Computed values

gas-phase dissociation Ru(NMe2)2 → Ru(NMe2) + NMe2 by B2GP-PLYP-D3(BJ)//ωB97X-D3(BJ) (remark: not checked against measurements) → bond dissociation energy at 0 K 3.03 eV
the gas-phase dissociation IrCp(NMe3) → IrCp + NMe3 by B2GP-PLYP-D3(BJ)//ωB97X-D3(BJ) (remark: not checked against measurements) → bond dissociation energy at 0 K 1.92 eV
vapor-phase elimination of atomic Cl from GeCl3(NCO) to give GeCl2(NCO) by PBE0-D3(BJ)//ωB97X-D3(BJ) (remark: not checked against measurements) → bond dissociation energy at 0 K 3.78 eV
gas-phase dissociation RuMeCl → RuCl + CH3 by B2GP-PLYP-D3(BJ)//ωB97X-D3(BJ) (remark: not checked against measurements; a ground state's spin is unsure) → bond dissociation energy at 0 K 2.16 eV
gas-phase dissociation MoCp2Cl2 → MoCpCl2 + Cp by r²SCAN-D4//ωB97X-D3(BJ) (remark: not checked against measurements) → bond dissociation energy at 0 K 2.34 eV
gas-phase dissociation AlMe(AsH3) → Al(AsH3) + CH3 by CCSD(T)//ωB97X-D3(BJ) (remark: not checked against measurements) → bond dissociation energy at 0 K 2.92 eV
gas-phase Co(CO)2(NO) fragmentation yielding Co(CO)(NO) and CO by B2GP-PLYP-D3(BJ)//ωB97X-D3(BJ) (remark: not checked against measurements) → bond dissociation energy at 0 K 1.43 eV
vapor-phase elimination of atomic O from AlOBr to give AlBr by r²SCAN-D4//ωB97X-D3(BJ) (remark: not checked against measurements) → bond dissociation energy at 0 K 4.58 eV